Simulation summary

We ran PBEsol on W2GeSi3 (P4/mmm) and found that its DOS within ~0.4 eV of E$_{F}$ is 0.170 states/eV per atom, its Hill shear modulus is 186.7 GPa, its Hill Young's modulus E$_{H}$ is 437.4 GPa, its C11 is 476.0 GPa, its C12 is 68.83 GPa and its C13 is 99.33 GPa.
We ran r2SCAN on MgCa$_{2}$AsSb (No. 36) (P = 4 GPa) and found that its lowest ω$_{opt}$(Γ) (< 0 if imaginary) is 64.54 cm-1, its average electronic part of the relative permittivity is 8.627 and its n$_{avg}$ (long-wavelength limit, mean over directions) is 2.937.
When Ga$_{2}$CaSiP$_{4}$ (No. 121) is calculated with PBEsol, the enthalpy of formation is -0.40 eV per atom.
We ran r2SCAN on AgPt (P4/mmm) (3 + 3 superlattice) and found that its cell volume per atom is 16.1 Å^3/atom.
When TaScMg (No. 107) is calculated with HSE06, the computed band gap E$_{g}$ is 0.00 eV.
We ran vdW-DF3-opt1 on Mg$_{2}$CaLa$_{3}$ (No. 123) (remark: doubtful: it includes the strain energy of another functional's geometry) and found that its enthalpy of formation is -0.03 eV per atom.
We ran Stillinger-Weber (force field) on HgZn4STe4 (R3m) (remark: without LO-TO splitting) and found that its highest Γ-point phonon frequency is 394 cm-1.
When CuCsTe (No. 194) is calculated with PBEsol, the C13 is 12.37 GPa, the C33 is 46.90 GPa, the C44 is 14.15 GPa, the isotropic Poisson ratio (VRH) is 0.263, the polycrystalline P-wave velocity is 3.194 km/s and the transverse sound velocity v$_{t}$ of the polycrystalline aggregate is 1.812 km/s.
When NbZn2 (I4/mmm) is calculated with HSE03, the bulk modulus is 124 GPa.
When AlZrIn6 (P4/mmm) is calculated with r2SCAN, the crystallographic density D$_{x}$ is 7.323 g/cm^3, the avg. NN distance r$_{NN}$ is 3.144 angstrom, the cell length a is 6.511 angstrom, the lattice parameter c is 4.317 angstrom and the mean bond length between the Al site and its 12 nearest neighbours is 3.173 angstrom.
We ran GW (G0W0 from PBEsol) on CaSnO3 (Cmcm) (-2% uniaxial strain along [100]) and found that its computed E$_{g}$ (direct) is 4.478 eV.
When Pt$_{2}$LaGe$_{2}$ (No. 139) (in the unit cell of LaFe$_{2}$Ge$_{2}$) is calculated with HSE06 (remark: without LO-TO splitting), the highest Γ-point phonon frequency is 316 cm-1.